1. hexagonal Co₃ScB₂ (P6/mmm): r²SCAN largest atomic moment 0.55 μB, magnetisation 0.00 T, size of the spin polarisation at Fermi level 0.00 %, lead of parallel spins over the best other order -13 meV per magnetic atom